* Al1 Ga5 In1 Sb7 (Cm), tin replacing antimony (SnSb) (site 4 of 7), 1 in every 21 substituted: r2SCAN+SOC (remark: doubtful: it includes the strain energy of another functional's geometry) substitution energy 0.60 eV
* ordered Ga$_{0.5}$Al$_{0.5}$Sb (I-42d), boron replacing aluminum (BAl), 1 in every 10 substituted: GAM (remark: doubtful: it includes the strain energy of another functional's geometry) substitution energy 1.05 eV
* In6 Ni1 (P4/mmm), aluminum replacing indium (AlIn) (site 3 of 3), 1 in every 24 substituted: r2SCAN+SOC (remark: doubtful: it includes the strain energy of another functional's geometry) substitution energy 0.02 eV
* Sc3AsTe3 (P21/m), Se substituting for As, 1 in 4: r2SCAN substitution energy -0.74 eV
* C1 Si1 V3 (Cmcm), phosphorus replacing carbon (P$_{\mathrm{C}}$), 1 in every 6 substituted: HSE06 substitution energy 1.74 eV
* Cd2 Se1 Te2 Zn1 (P3m1), antimony replacing tellurium (SbTe) (site 3 of 4), 1 in every 16 substituted: vdW-DF (remark: doubtful: it includes the strain energy of another functional's geometry) substitution energy 1.33 eV
* D022 NbAl3 (I4/mmm), Cu substituting for Al (site 2 of 2), 1 in 27: PBEsol substitution energy 0.66 eV
* Ra2CaBi2 (Cc), Sr substituting for Ra (5-fold site), 1 in 12: HSE06 (remark: doubtful: it includes the strain energy of another functional's geometry) substitution energy 0.17 eV
* C4 Cr1 Nb1 Ta2 (R3m), hafnium replacing niobium (HfNb), 1 in every 4 substituted: r2SCAN+rVV10 (remark: doubtful: it includes the strain energy of another functional's geometry) substitution energy -0.96 eV
* chalcopyrite CuAlS$_2$, phosphorus replacing aluminum (PAl), 1 in every 8 substituted: vdW-DF (remark: doubtful: it includes the strain energy of another functional's geometry) substitution energy 4.24 eV
* Au1 Br6 K2 Mn1 (P-1), lead replacing potassium (PbK), 1 in every 6 substituted: PBEsol substitution energy 1.93 eV
* Ni2 Sc1 Zn10 (P-1), silver replacing nickel (AgNi), 1 in every 4 substituted: HSE06 substitution energy 0.83 eV
* Ag1 S4 Sc1 Sn1 (Imma), chlorine replacing sulfur (ClS) (next to 1 Ag, 1 Sc and 2 Sn), 1 in every 16 substituted: PBEsol substitution energy -0.65 eV
* HfPtSi (Pnma), Cu substituting for Si, 1 in 8: r2SCAN+rVV10 substitution energy 1.80 eV
* LaAuGa2 (R-3m), In substituting for Ga, 1 in 16: PET-OMAD-S (machine-learned potential) substitution energy 0.35 eV
* tetragonal VIr, lead replacing iridium (Pb$_{\mathrm{Ir}}$), 1 in every 16 substituted: PET-OMat-S (machine-learned potential) substitution energy 2.31 eV
* Sc2 Se1 (P-3m1), phosphorus replacing selenium (PSe), 1 in every 9 substituted: HSE06 substitution energy 0.36 eV
* Ag2 Cl1 F2 (Fddd), tellurium replacing chlorine (TeCl), 1 in every 6 substituted: SevenNet-l3i5 (machine-learned potential) substitution energy 0.41 eV
* ScMoNi6 (Pmm2), Cr substituting for Mo, 1 in 4: r2SCAN+rVV10 substitution energy 0.53 eV
* Au7 Zn1 (Fm-3m), lithium replacing zinc (LiZn), 1 in every 4 substituted: PET-MAD-S 1.6 (machine-learned potential) substitution energy -1.06 eV
* In2 N7 Sc5 (C2/m), magnesium replacing scandium (MgSc) (site 1 of 3), 1 in every 10 substituted: PBEsol (remark: doubtful: it relaxed to a cell whose proportions differ from the given one's by over 8%) substitution energy 3.26 eV
* Ga1 In5 P4 Sb2 (Pm), aluminum replacing indium (AlIn) (site 1 of 5), 1 in every 10 substituted: mBEEF (remark: doubtful: it includes the strain energy of another functional's geometry) substitution energy -0.61 eV
* Ba2 Bi1 K1 O5 (Immm), sulfur replacing oxygen (SO) (next to 1 Bi), 1 in every 20 substituted: r2SCAN+D3(BJ)-ATM substitution energy 1.68 eV
* VIr8Ni2 (P-1), Cu substituting for Ir (site 4 of 4), 1 in 24: HSE06 (remark: doubtful: it includes the strain energy of another functional's geometry) substitution energy 0.63 eV
* Ca1 F8 Li1 U1 (I-4), molybdenum replacing uranium (MoU), 1 in every 4 substituted: r2SCAN substitution energy 6.32 eV
* chalcopyrite AgInS2 (I-42d), Pb substituting for In, 1 in 8: HSE06 (remark: doubtful: it includes the strain energy of another functional's geometry) substitution energy 1.85 eV
* LiTlPb2O6 (R3), In substituting for Pb (site 2 of 2), 1 in 8: r2SCAN substitution energy -0.24 eV
* Hf2 In1 N1 (R-3m), sulfur replacing nitrogen (SN), 1 in every 7 substituted: r2SCAN (remark: doubtful) substitution energy 1.86 eV
* Cu3 In1 Sn4 Sr2 (C222), yttrium replacing strontium (YSr), 1 in every 6 substituted: r2SCAN substitution energy 0.26 eV
* MoVSn2S8 (P3m1), Te substituting for S (site 2 of 8), 1 in 32: mBEEF (remark: doubtful: it includes the strain energy of another functional's geometry) substitution energy 1.39 eV
* IrN2 (P21/c), Sb substituting for Ir, 1 in 16: r2SCAN+D3(BJ)-ATM substitution energy 1.80 eV
* Cr2 Ge1 Se6 V1 (R3), aluminum replacing germanium (Al$_{\mathrm{Ge}}$), 1 in every 4 substituted: MACE-MPA-0 (machine-learned potential) substitution energy -1.59 eV